{"formula": "LaFe2Zn2C", "sg": "No. 123", "xc": "PET-OMat-S (machine-learned potential)", "remark": "doubtful: the cell is unstable against strain in DFT", "bulk modulus B [GPa]": 111}
{"formula": "BaCuPS4", "sg": "No. 82", "case": "+3% isotropic strain within the (001) plane", "xc": "PET-OMAD-S (machine-learned potential)", "strain-induced change in total energy [meV per atom]": 7.111, "average of the two in-plane principal stresses (tension taken as positive) [GPa]": 1.618}
{"formula": "NbPd3Ge2", "sg": "No. 194", "case": "using the NbNi3Ge2 cell parameters", "xc": "DFT-LDA", "theoretical energy gap [eV]": 0.00}
{"formula": "LiAs3O8", "sg": "No. 12", "case": "-3% isotropic strain within the (001) plane", "xc": "DFT (PBEsol)", "cell volume per atom [Å3/atom]": 11.6}